Within PBEsol, an isolated sheet of Ge1 S3 Sn1 (biaxial strain ε_∥ = +1%) is found to have a strain energy per atom of 0.524 meV per atom and an average in-plane stress (tensile positive) of 0.346 N/m.